First-principles data

r²SCAN predicts that O-site As in monoclinic HfO₂ (4e Wyckoff site with mixed coordination by hafnium (3) and oxygen (1), ⟨d⟩ = 2.19 Å over all neighbours) has a distance from the As atom to its nearest neighbour, O (charge +7) of 1.77 Å and a displacement of the As atom from the lattice site (charge +7) of 2.58 Å.